With r²SCAN+rVV10, we obtain for a neutral Se interstitial in ordered CaSe0.8Te0.2 [I4/m, tetragonal] (30-atom cell) a computed largest energy gap near the Fermi level of 2.422 eV and a computed gap between the highest occupied and lowest unoccupied levels of 2.422 eV.
Calculations on a neutral La antisite on the Ag site in LaAg3Zn2 [P6/mmm, hexagonal] (36-atom cell) with HSE06 yield a density of states within about 0.4 eV of the Fermi energy of 0.433 states/eV per atom.
With PET-OMat-S (machine-learned potential), we obtain for Mg7PbGe4 [C2/m, monoclinic] (close pair) (remark: doubtful: the cells may differ in a second way, such as a distortion that only some of them made, so their differences needn't come from the stated change) a binding energy Eb of the defect pair (negative for attraction) of -0.169 eV.
With HSEsol, we obtain for the (100) surface of Co2Pt [C2/m] (15.4 Å film) (remark: doubtful: it includes the strain energy of another functional's geometry) a surface energy γ of 1.99 J/m2.
With HSE12, we obtain for the (100) surface of SrInP [P4/nmm, tetragonal] (10.7 Å film) a density of states within about 0.2 eV of the Fermi energy of 0.179 states/eV per atom.
Calculations on ScPdP [P-62m, hexagonal] with r2SCAN yield a unit-cell edge length a of 6.602 angstrom, a lattice parameter c of 3.777 angstrom, a crystal density of 6.372 g/cm³, an avg. NN distance rNN of 2.541 angstrom and a shortest interatomic distance of 2.458 angstrom.
Calculations on the (110) surface of MgZrPdAg [F-43m, cubic] (9.3 Å film) with HSE06 (remark: doubtful: it includes the strain energy of another functional's geometry) yield a surface energy γ of 1.23 J/m2.
With LDA, we obtain for a neutral Te antisite on the Ca site in Ca3LaY3Te8 [R-3m, rhombohedral] (30-atom cell) (remark: doubtful: the cell, or its vacuum, may be too small for this result) a density of states within about 0.4 eV of the Fermi energy of 0.258 states/eV per atom.
With GAM, we obtain for the (110) surface of L21 NbNi2Sn (6.5 Å film) an E_vac − EF of 4.44 eV.
Calculations on Se substituting for P in CsNaCuP [P21/m] (1 in 8) with r2SCAN yield a unit-cell edge length a of 6.494 angstrom, a length of lattice vector b of 5.277 angstrom, a lattice parameter c of 6.762 angstrom, a mean dopant–neighbour distance over the 2 closest atoms of 2.369 angstrom and a relative change in volume per atom of 0.807 %.
With mBEEF, we obtain for Mg2VO3 [Immm, orthorhombic] a maximum spin magnetic moment on a single atom of 2.593 Bohr magnetons.
Calculations on ScIr2As2 [Fmmm] with PBEsol yield a computed electronic band gap of 0.00 eV.
Calculations on the (101) surface of Hf2AgZn2 [P4/mbm, tetragonal] (10.2 Å film) with r²SCAN+rVV10 yield an E_vac − EF of 3.88 eV.
Calculations on Se at the Cl position (site 1 of 6) in KTcCl3 [Cc, monoclinic] (1 in 24) with MS1 yield a total spin moment per cell of 1 Bohr magnetons and a maximum spin magnetic moment on a single atom of 0.474 Bohr magnetons.
Calculations on ZnGaSnSb3 [Imm2] with rev-vdW-DF2 yield a density of states within about 0.2 eV of the Fermi energy of 0.054 states/eV per atom.
Calculations on Al2In2PAsSb2 [Amm2, orthorhombic] with r²SCANh yield a computed electronic band gap of 1.01 eV.